Calculated properties

Calculations on a free-standing HfO2 slab (parent phase: monoclinic P21/c, orientation: (011), cation layers: 8) (3 O replaced by 2 F apiece on each surface per 37 Å² cell) with r2SCAN+rVV10 (remark: not checked against measurements; the k-mesh can miss a band edge) yield an electron affinity (from the bulk band edge, mean of both faces) of 5.20 eV.
With HSE, we obtain for F on O's site in amorphous InGaZnO4 (cooled at 270 K/ps) (mean over sites) (remark: a learned potential made the glass; not checked against measurements; the sites that gave a value needn't be typical) a reaction energy of filling the O vacancy (negative if favourable) (from ½F2, charge 0 when empty and +1 when filled, Fermi level at the conduction band minimum) of -4.32 eV and a reaction energy of filling the O vacancy (negative if favourable) (from ½F2, charge +2 when empty and +1 when filled, Fermi level at the conduction band minimum) of -4.44 eV.
Calculations on the Zn interstitial (Zn_i) in alpha-trisilicon tetranitride with HSE (remark: a lower state may be missing; the guest may have taken a host atom's site; the carriers may be the host's own; a charge may not be stable; the host's gap may be too narrow; this method missed its lab check) yield a transition level above valence band (-3/-4) of 5.65 eV and a transition level below conduction band (-3/-4) of 0.49 eV.
Calculations on an inhibitor layer of hexanethiol (bound by HexSH → C6H13* + S* + ½ H2) on clean Mo(110) (0.7 molecules per nm² in a 1.54 nm² surface cell) with r2SCAN+rVV10 (remark: the first product reacted further; this form may be reached only by further steps) yield a mean length of the C-Mo bonds to the surface of 2.43 Å, a mean Bader charge of a molecule's largest adsorbed fragment of -0.56 e and a change in the cell's dipole moment from the uninhibited surface (positive if its positive end points outward) of 0.53 e Å.
Calculations on the W interstitial (W_i) in wurtzite gallium mononitride (N↑ − N↓ equivalent to 2 μB at q = +2 and 1 μB at q = +1, higher-lying local minimum at q = +1) with HSE06 + one-dimensional multiphonon theory (remark: near or past the s-wave limit, so it only shows fast capture; such values missed their lab check badly, and real capture can be far faster) yield a direct multiphonon capture cross-section at 300 K (electron capture at charge +2) of 7.2e-13 cm², a direct multiphonon capture cross-section at 150 K (electron capture at charge +2) of 1.6e-12 cm², a direct multiphonon capture cross-section at 450 K (electron capture at charge +2) of 4.3e-13 cm², a direct multiphonon capture coefficient at 300 K (electron capture at charge +2) of 1.9e-05 cm³/s and an activation energy of the capture cross-section near 300 K (electron capture at charge +2) of -0.03 eV.
Calculations on single Ir atom on free-standing ML 1H-WSe2 with a pair of nearest-neighbour vacant Se columns with r2SCAN+rVV10 (remark: not checked against measurements; the top is a crossing of two electronic states; assumes that the spin changes freely; leaving the opening costs more) yield a barrier to pass through the sheet from where it lands of 0.12 eV and a barrier to pass through the sheet from its deepest site of 0.43 eV.
Calculations on the gas-phase reaction NbO(OMe)3 → NbO(OMe)2 + OMe with a collision-limit estimate on r2SCAN-D4//PBE0-D3(BJ) (remark: not checked against measurements) yield a log10 of an upper bound on the high-pressure rate constant in s⁻¹ (200 °C) of -28.4, a log10 of an upper bound on the high-pressure rate constant in s⁻¹ (300 °C) of -20.0 and a log10 of an upper bound on the high-pressure rate constant in s⁻¹ (400 °C) of -14.1.
With r2SCAN + transition-state theory with r2SCAN vibrations, we obtain for RuAl in Pm-3m (stoichiometric crystal) (remark: this method missed its lab check on diffusion in compounds; uses lower magnetic states in which it wasn't relaxed; a lower path may exist) a Arrhenius activation energy at 300 °C of the net-transport (not tracer) diffusivity of whole formula units of 4.67 eV, a log10 of the net-transport (not tracer) diffusivity of whole formula units in cm²/s at 100 °C of -63.1, a log10 of the net-transport (not tracer) diffusivity of whole formula units in cm²/s at 300 °C of -41.1, a log10 of the net-transport (not tracer) diffusivity of whole formula units in cm²/s at 400 °C of -35.0, a prefactor of the net-transport (not tracer) diffusivity of whole formula units of 0.9 cm²/s and an activation volume of the net-transport (not tracer) diffusivity of whole formula units of 1.35 atomic volumes.
With HSE, we obtain for the Fe interstitial (Fe_i) in low quartz (silicon(IV) oxide) (charge +2, spin 2, about C1 symmetry, nucleus: O with 2 Si at 1.67 Å and 1 Fe at 2.01 Å, 2.01 Å from the atom with the most spin, mean of 2 alike) a net p spin on the atom (in its PAW sphere) of 0.034 electrons.
With a collision-limit estimate on ωB97M-V//PBE0-D3(BJ), we obtain for the gas-phase reaction ZnH(OH) → Zn(OH) + H (remark: not checked against measurements) a log10 of an upper bound on the high-pressure rate constant in s⁻¹ (200 °C) of -21.3, a log10 of an upper bound on the high-pressure rate constant in s⁻¹ (300 °C) of -14.7 and a log10 of an upper bound on the high-pressure rate constant in s⁻¹ (400 °C) of -10.1.
Calculations on the gas-phase dissociative ionization e⁻ + Zr(OtBu) → Zr⁺ + OtBu + 2 e⁻ with CCSD(T)//ωB97X-D3(BJ) (remark: not checked against measurements; an atom's spin-orbit lowering may be too small) yield a thermochemical threshold energy at 0 K of 11.74 eV.
With PBEsol on r2SCAN geometries, we obtain for Ti-site Ge at a (001) planar stacking fault (SF) in TiSi2 (titanium disilicide) in Fddd, orthorhombic (displacement vector 1/4[110], lattice parameters b < a < c) (remark: not checked against measurements) a segregation energy (on the site nearest the fault plane, negative if bound) of -0.271 eV and a segregation energy (on the lowest site near the fault, negative if bound) of -0.260 eV.
With ωB97M-V//ωB97X-D3(BJ), we obtain for the gas-phase ion-pair dissociation e⁻ + WH5 → WH4⁺ + H⁻ + e⁻ (remark: not checked against measurements) a thermochemical threshold energy at 0 K of 10.42 eV.
Calculations on interstitial H (charge 0; as H on metal; nearest metals Zn at 1.7 Å, Zn at 2.0 Å, Zn at 2.0 Å, Zn at 2.7 Å and Zn at 3.1 Å) in amorphous In-Zn oxide (In:Zn = 1:3) with r²SCAN (remark: not checked against measurements; a learned potential made the glass; the structure isn't a minimum in HSE06; this form is never the stable one in HSE06) yield a standard deviation of the whole ESR pattern from In, Ga and H hyperfine splittings of 12.8 mT, a standard deviation of the whole ESR pattern from In, Ga and H hyperfine splittings (without the nucleus that adds most) of 1.2 mT and a participation ratio of the spin (as a share of a cell of about 150 atoms) of 0.055.
Calculations on SiMeCl3 adsorbed on bare Si(100), with buckled dimers (p(2×2)) (undissociated, 0.85 molecules/nm²) with HSE06-D3//r2SCAN+rVV10 (remark: the same calculation in r2SCAN+rVV10 missed its lab check; at best metastable, as a reacted form is lower in r2SCAN+rVV10) yield an adsorption energy (negative if bound) of -0.68 eV.
Calculations on gaseous OsMe2⁺ (quartet, cation of: dimethylosmium) with ωB97X-D3(BJ) yield a Os-C distance (center to ligand) of 1.994 Å and a C-Os-C angle of 108 degrees.